Within r²SCAN, monoclinic Y4PNS2 [P2/m] is found to have a λ_dip (reflectance) of 540 nm and a reflectance at the dip minimum of 10 %.
tetragonal Hf4AlGe [P4/mcc] was studied in r²SCAN, where its λ_dip (reflectance) equals 600 nm and its reflectance at the dip minimum equals 43 %.
Within r²SCAN, Rh2Zn4GeSi [P-6m2] is found to have a λ_dip (reflectance) of 620 nm and a reflectance at the dip minimum of 44 %.
hexagonal NbAs (niobium arsenide) [P-6m2] was studied in r²SCAN, where its λ_dip (reflectance) equals 460 nm and its reflectance at the dip minimum equals 44 %.